Calculations on MgAg8Au2 [C2/m] with r²SCAN yield an average Mg Bader charge of 1.58 e, an average Ag Bader charge of -0.12 e and an average Au Bader charge of -0.32 e.